Q: What does rVV10 give for C<sub>26</sub>H<sub>10</sub>N<sub>4</sub>O<sub>4</sub> (space group P-1) (remark: doubtful)?
A: The hole mass (harmonic mean over directions) is 0.964 m_e.

Task: estimate the r²SCAN+D3(BJ) result for C6Al2Cl10N2S4 (space group P-1) (at 1 GPa) (remark: doubtful).
Answer: hole mass (harmonic mean over directions) 3.022 m_e

Q: What does r²SCAN+D3(BJ) give for C<sub>8</sub>H<sub>12</sub>O<sub>4</sub> (space group P-1) (P = 2 GPa) (remark: doubtful)?
A: The hole mass (harmonic mean over directions) is 2.167 m_e.

Task: estimate the r2SCAN result for Al<sub>4</sub>SnGeTe<sub>2</sub> (space group I-4) (uniaxial strain ε = +2.4% along [110]).
Answer: hole mass (harmonic mean over directions) 0.223 m_e, energy relative to the unstrained cell 3.782 meV/atom and uniaxial stress, positive in tension 1.774 GPa

Q: What does PBEsol give for ordered Sn<sub>0.125</sub>Si<sub>0.875</sub>C (space group R3m)?
A: The hole mass (harmonic mean over directions) is 0.611 m_e.

Task: estimate the r2SCAN result for Al<sub>4</sub>PAsSb<sub>2</sub> (space group Cm) (uniaxial ε_[001] = +3%, ε<sub>⊥</sub> = 0) (remark: doubtful).
Answer: hole mass (harmonic mean over directions) 0.241 m_e

Q: What does rev-vdW-DF2 give for alpha-MoO<sub>3</sub> (space group Pnma)?
A: The hole mass (harmonic mean over directions) is 1.663 m_e.

Q: What does PBEsol give for ordered Sn<sub>0.75</sub>Ge<sub>0.25</sub>O<sub>2</sub> (space group Pmmm) (biaxially strained by +1% in the (010) plane)?
A: The hole mass (harmonic mean over directions) is 1.571 m_e, the energy relative to the unstrained cell is 3.193 meV/atom and the mean in-plane stress, positive in tension is 4.758 GPa.